Compound; Symmetry; Theory; Result
FeGeSbO6; P-31c; r2SCAN+U; calculated electronic band gap 2.43 eV
ordered BaHf0.25Ti0.75O3; I4mm; HSE06; formation energy per atom -3.28 eV/atom
YCsSe4; P4/nbm; r2SCAN; total magnetic moment per atom 0.00 μB per atom
Bi3Nd5; P6_3/mcm; r2SCAN; "ρ_calc 8.71 g/cm³; decomposition energy (negative if stable) -13 meV atom⁻¹; N(E_F) 0.83 per eV per atom"